First-principles data

Formula	Case	Functional	Remark	Loss of lattice thermal conductivity (LTC) at 300 K [%]	Excess thermal resistivity at 300 K [m K/kW]
beta-SiC	Ga substituting for C (Ga<sub>C</sub>), charge -1, no free-carrier scattering, 1e20 defects/cm³	PBEsol (partly with r²SCAN force constants) + T-matrix and Boltzmann transport	the same calculation in r2SCAN missed its lab check on dopants that give free carriers; the defect's scattering is probably a little low; may not be converged in the phonon mesh	61	3.2